{"compound": "bare Si(111), with adatoms and rest atoms (2×2)", "system": "recoil ejection of Si from the surface, kick along the outward normal to the Si atom, which has 3 Si-Si bonds to the surface and lies 0.70 Å below the highest atom, 1.54 nm² cell at 0 K", "method": "r²SCAN molecular dynamics", "remark": "not checked against measurements", "estimated outward translational energy of the desorbed Si atom after a recoil of 7.681 eV [eV]": 0.28, "estimated outward translational energy of the desorbed Si atom after a recoil of 9.456 eV [eV]": 2.28}